First-principles data

compound, case, functional, remark, result
Ti(NH2)Br(ads) → TiBr(ads) + NH2(ads) on mixed-terminated (N/Ti) TiN(100), -, rev-vdW-DF2, this method puts whole depositions too far uphill, reaction energy (each species adsorbed separately) 1.94 eV
α-cristobalite SiO2(101) at a single-silanol coverage of 4.9 groups/nm², "etch step (*O)3ZrF + HCl(g) → (*O)2ZrClF···*OH (HCl adding across the Zr-O back bond; Zr in place of the reacting Si atom), 1.63 nm² surface cell", HSE06-D3(BJ)//r2SCAN+rVV10 with a ωB97M-V cluster correction, not checked against measurements, reaction energy (from the separated reactants to the product) -0.68 eV